Simulation summary

DFT-r2SCAN run on non-crystalline Al0.58Hf0.23Ti0.19O1.71 (remark: a learned potential made the glass) finished: low-frequency dielectric constant = 14.7
r²SCAN+rVV10 run on amorphous Ge44Si21Te23Se12 (remark: a learned potential made the glass) finished: mass density (ρ) = 4.730 g/cm^3, modulus of elasticity in tension = 47.1 GPa, average coordination number = 3.30, average bond length = 2.500 Å, formation energy per atom (E_form) = 0.0477 eV/atom
r²SCAN+rVV10 run on non-crystalline Si0.67Ba0.33O1.67 (remark: a learned potential made the glass) finished: mass density (ρ) = 3.705 g/cm^3, modulus of elasticity in tension = 58.8 GPa, average cation CN = 5.25, average bond length = 2.212 Å, formation energy per atom (E_form) = -3.13 eV/atom
r²SCAN with HSE06's shift run on non-crystalline Ge0.27Sb0.28Te0.06Se0.39 (remark: a learned potential made the glass) finished: refractive index at 1550 nm = 4.224
r²SCAN+rVV10 run on amorphous Si44H30C19O7 at 2.209 g/cm³ (remark: a learned potential made the glass) finished: modulus of elasticity in tension = 100 GPa, average coordination number = 3.83, average bond length = 1.997 Å, formation energy per atom (E_form) = -0.203 eV/atom, mean normal stress (positive in compression) = 0.31 GPa
r²SCAN+rVV10 run on non-crystalline Y0.42Sr0.38Hf0.2O1.41 (remark: a learned potential made the glass) finished: mass density (ρ) = 5.690 g/cm^3, modulus of elasticity in tension = 90.4 GPa, average cation CN = 6.03, average bond length = 2.346 Å, formation energy per atom (E_form) = -3.56 eV/atom
r²SCAN+rVV10 run on non-crystalline In0.19Ge0.38Te0.43 (remark: a learned potential made the glass) finished: mass density (ρ) = 5.694 g/cm^3, modulus of elasticity in tension = 33.5 GPa, average coordination number = 3.28, average bond length = 2.750 Å, formation energy per atom (E_form) = -0.0468 eV/atom
r²SCAN+rVV10 run on non-crystalline Si0.54Ca0.35La0.11O1.595 (remark: a learned potential made the glass) finished: mass density (ρ) = 3.245 g/cm^3, modulus of elasticity in tension = 76.3 GPa, average cation CN = 5.18, average bond length = 2.092 Å, formation energy per atom (E_form) = -3.24 eV/atom